| Crystal | Case | Method | Remark | Result |
|---|---|---|---|---|
| N adsorbed on clean W(110), coverage 1.2 nm⁻² | 0.85 nm² cell | r²SCAN+rVV10 | - | ⟨q_Bader⟩, added N, CN_W = 3 -1.36 e; mean N-W bond length for added N bonded to 3 W 2.020 angstrom |
| low-k organosilicate glass (SiCOH) with a 1:3 CH3:Si ratio (Si30C10O55H30 supercell) | reaction Si-CH3 + H2S → Si-SH + CH4 of one molecule with one Si-CH3 bond, at one 1.84 Å bond picked as typical, with the attacked Si bonded to 3 O and 1 C, and the leaving C to 3 H and 1 Si at angles of 110°, 111° and 111° to the bond | PBE0-D3(BJ) on r²SCAN+rVV10 geometries | the glass is a bond-switching model; the saddle has a second imaginary mode | computed supercell bandgap at the Γ point in the transition state 5.90 eV |
| 3C-silicon carbide | Cr_Si, net spin 1 μB at charge +1 and 2 μB at charge 0 | HSE06 | such barriers missed their lab check, and real ones can be far lower | classical electron-capture energy barrier from the crossing of the configuration-coordinate curves, initial charge +1 2.13 eV; Marcus electron-capture barrier, q = +1 2.26 eV; classical activation energy for hole capture at charge 0, from the CC diagram 0.03 eV; Eb (Marcus), hole capture, q = 0 0.03 eV |
| SiHI2 adsorbed on Ni/Si-terminated NiSi(111) precovered with 7.8 Ni per nm² | 1.16 nm² cell | rev-vdW-DF2 | an adsorbate has partly split; an adsorbed state may be short-lived | nearest surface Ni distance from adsorbate I 2.52 angstrom; nearest surface Ni distance from adsorbate Si 2.18 angstrom; longest I–Si bond in the adsorbed species 3.00 angstrom; Si–H bond length in the adsorbate 1.50 angstrom |